First-principles data

Crystal, Case, Theory, Remark, C 1s XPS chemical shift referenced to the C atom bonded to C and 3 H in the free SiH3(NiPr2) molecule [eV]
clean m-HfO2(-111), "C atom (bonded to 3 H and C; 3.8 Å above the adsorbate-free surface's top heavy atom; one of 2 alike) of intact adsorbed SiH3(NiPr2), 0.76 nm⁻² coverage", HSE06 ΔSCF on r²SCAN+rVV10 geometries, "not checked against measurements; at best metastable, as a reacted form is lower", -0.60